Calculated properties

PET-MAD-S 1.6+D3(BJ) (machine-learned potential) gives RbScGeBr₆ in #149 (remark: without LO-TO splitting) a highest phonon wavenumber at q = 0 (without LO–TO splitting) of 255 1/cm.

DFT (PBEsol) predicts that Cs₂LaAgI₆ in #164 (remark: without LO-TO splitting) has a highest phonon wavenumber at q = 0 (without LO–TO splitting) of 151 1/cm.

PET-OMat-S (machine-learned potential) predicts that Zr₄N in #64 (remark: without LO-TO splitting) has a highest phonon wavenumber at q = 0 (without LO–TO splitting) of 522 1/cm.

DFT (PBEsol) gives Rh₄Cu in #166 (remark: without LO-TO splitting) a highest phonon wavenumber at q = 0 (without LO–TO splitting) of 262 1/cm.

DFT (PBEsol) predicts that ScNi₂Sb in #194 (remark: without LO-TO splitting) has a highest phonon wavenumber at q = 0 (without LO–TO splitting) of 235 1/cm.

MACE-MPA-0 (machine-learned potential) predicts that BaCuMnSe₃ in #63 (remark: without LO-TO splitting) has a highest phonon wavenumber at q = 0 (without LO–TO splitting) of 193 1/cm.

MACE-MPA-0 (machine-learned potential) predicts that Ti₃NbFe₂ in #123 (remark: without LO-TO splitting) has a highest phonon wavenumber at q = 0 (without LO–TO splitting) of 324 1/cm.

DFT (PBEsol) gives Ba₂GeO₂Te₂ in #11 (remark: without LO-TO splitting) a highest phonon wavenumber at q = 0 (without LO–TO splitting) of 632 1/cm.

PET-MAD-S 1.6+D3(BJ) (machine-learned potential) predicts that double perovskite CaHe₂ZrF₆ (remark: without LO-TO splitting) has a highest phonon wavenumber at q = 0 (without LO–TO splitting) of 580 1/cm.

DFT (PBEsol) predicts that BaIr₂GaSn in #129 (remark: without LO-TO splitting) has a highest phonon wavenumber at q = 0 (without LO–TO splitting) of 202 1/cm.

MACE-MPA-0 (machine-learned potential) predicts that Al4PAs2Sb in I-42m (remark: without LO-TO splitting) has a highest phonon wavenumber at q = 0 (without LO–TO splitting) of 382 1/cm.

DFT (PBEsol) predicts that TiNbAl6 in C2/m (remark: without LO-TO splitting) has a highest phonon wavenumber at q = 0 (without LO–TO splitting) of 354 1/cm.

SevenNet-l3i5 (machine-learned potential) gives Au₂Ag₃Zn₆ in #12 (remark: without LO-TO splitting) a highest phonon wavenumber at q = 0 (without LO–TO splitting) of 201 1/cm.

DFT (PBEsol) gives ordered InGa₀.₅Al₀.₅S₃ in #15 (remark: without LO-TO splitting) a highest phonon wavenumber at q = 0 (without LO–TO splitting) of 476 1/cm.

DFT (PBEsol) gives MgScZrIr in #216 (remark: without LO-TO splitting) a highest phonon wavenumber at q = 0 (without LO–TO splitting) of 306 1/cm.

DFT (PBEsol) predicts that ordered In₀.₂Ga₀.₈As₀.₈Sb₀.₂ in #8 (remark: without LO-TO splitting) has a highest phonon wavenumber at q = 0 (without LO–TO splitting) of 256 1/cm.